Calculated properties

K2HgSiSe4 in I-42m / PET-MAD-S 1.6 (machine-learned potential) / Hill shear modulus: 11.99 GPa / Hill-averaged Young's modulus: 30.71 GPa / elastic stiffness c11: 38.69 GPa / elastic stiffness c12: 13.66 GPa / elastic stiffness c13: 9.45 GPa / elastic stiffness c33: 73.69 GPa
MgTlSb in P4/nmm / PET-OMAD-S (machine-learned potential) / Hill shear modulus: 7.55 GPa / Hill-averaged Young's modulus: 20.95 GPa / elastic stiffness c11: 51.24 GPa / elastic stiffness c12: 24.93 GPa / elastic stiffness c13: 23.26 GPa / elastic stiffness c33: 38.55 GPa
Hf₃S₅Te in R3 / PET-OMat-S+D3(BJ) (machine-learned potential) / Hill shear modulus: 25.51 GPa / Hill-averaged Young's modulus: 61.21 GPa / elastic stiffness c11: 120.5 GPa / elastic stiffness c12: 20.10 GPa / elastic stiffness c13: 8.31 GPa / elastic stiffness c33: 38.82 GPa
InLiSSe in I2₁2₁2₁ / SevenNet-0 (machine-learned potential) / Hill shear modulus: 14.49 GPa / Hill-averaged Young's modulus: 37.69 GPa / Poisson's ratio (Voigt–Reuss–Hill average): 0.300 / longitudinal sound velocity vl (polycrystalline): 3.640 km s⁻¹ / S-wave velocity of the polycrystalline material: 1.945 km s⁻¹ / Debye temperature from elastic constants: 220.6 K
InAg₂Hf in P2/m / PET-OMat-S (machine-learned potential) / Hill shear modulus: 23.66 GPa / Hill-averaged Young's modulus: 64.83 GPa / Poisson's ratio (Voigt–Reuss–Hill average): 0.370 / longitudinal sound velocity vl (polycrystalline): 3.324 km s⁻¹ / S-wave velocity of the polycrystalline material: 1.510 km s⁻¹ / Debye temperature from elastic constants: 185.6 K
KSrHgSb in F-43m / PET-MAD-S 1.6 (machine-learned potential) / Hill shear modulus: 14.68 GPa / Hill-averaged Young's modulus: 37.01 GPa / elastic stiffness c11: 45.16 GPa / elastic stiffness c12: 16.05 GPa / elastic stiffness c44: 14.77 GPa / Poisson's ratio (Voigt–Reuss–Hill average): 0.261
Ti₃Te in Pm-3n / PET-OMAD-S (machine-learned potential) / Hill shear modulus: 44.09 GPa / Hill-averaged Young's modulus: 117.4 GPa / elastic stiffness c11: 202.6 GPa / elastic stiffness c12: 73.16 GPa / elastic stiffness c44: 33.96 GPa / Poisson's ratio (Voigt–Reuss–Hill average): 0.332
MgSb2F12 in P-1 / PET-MAD-S 1.6+D3(BJ) (machine-learned potential) / Hill shear modulus: 19.95 GPa / Hill-averaged Young's modulus: 47.10 GPa / highest Γ-point phonon frequency of the simulation cell: 708.7 cm-1 / Poisson's ratio (Voigt–Reuss–Hill average): 0.180